First-principles data

O3-NaO₂Ti / r2SCAN+U / formation energy: -2.73 eV per atom
InAlS2 (space group C2/c) / DFT-PBE / formation energy: -0.82 eV per atom
trirutile-type Al₂O₆Te / DFT-PBE / formation energy: -2.10 eV per atom
BO₃Sb (space group P2₁/c, No. 14), without spin polarization / DFT-r2SCAN / formation energy: -1.93 eV per atom
Fe₂GeK₄S₈Zn (space group P2, No. 3) / DFT-r2SCAN / formation energy: -1.03 eV per atom
NaSbSeTe (space group Pm, No. 6) / HSE06+D3 / formation energy: -0.62 eV per atom
GaInSe₄Tl₂ (space group I-42m, No. 121) / r2SCAN+rVV10 / formation energy: -0.67 eV per atom
bismuth monobromide (space group C2/m, No. 12) / r2SCAN+D4 / formation energy: -0.52 eV per atom
BFe₂Ir₄Mn₂ (space group P4/mmm, No. 123) / DFT-r2SCAN / formation energy: -0.18 eV per atom
MnNiP₂Sr (space group P4/nmm, No. 129) / DFT-r2SCAN / formation energy: -0.93 eV per atom
Na2Pt3S4 (space group Fmmm) / DFT-r2SCAN / formation energy: -0.68 eV per atom
AuTiF6 (space group Cmmm) / DFT-r2SCAN / formation energy: -2.57 eV per atom
GeMn₂Se₄ (space group P-42m, No. 111) / DFT-PBE / formation energy: -0.34 eV per atom
B₆LiTa₂W (space group Amm2, No. 38) / DFT-PBE / formation energy: -0.53 eV per atom
ClN₂S₃ (space group P-1, No. 2) / r2SCAN+D4 / formation energy: 0.27 eV per atom
Cs2AgAlF6 (space group Fm-3m) / DFT-r2SCAN / formation energy: -3.06 eV per atom